Simulation summary

bare Ru(0001) versus methylated amorphous SiO2 (a model of SiOCH), with 2.8 Si-CH3 and 1.4 OH per nm², initial uptake of RuO4 after the inhibitor butanal (100 Pa; a layer with a one-molecule gap in each cell wherever it stays), precursor at 10 Pa by transition-state theory on optB88-vdW//r2SCAN+rVV10 (no better than guessing on published processes) (remark: r2SCAN+rVV10 missed its lab check on sticking probabilities; first steps on ideal surfaces, not a film's selectivity; one patch of a glass that a learned potential made; the slab may have a lower form; this approach missed its lab check on selectivity; uptake on Ru(0001) may be too high; uptake on SiOCH may be too low) -> log10 of the uptake rate on Ru(0001) over that on SiOCH (150 °C) 12.0, log10 of the uptake rate on Ru(0001) over that on SiOCH (250 °C) 10.5, log10 of the uptake rate on Ru(0001) over that on SiOCH (350 °C) 9.5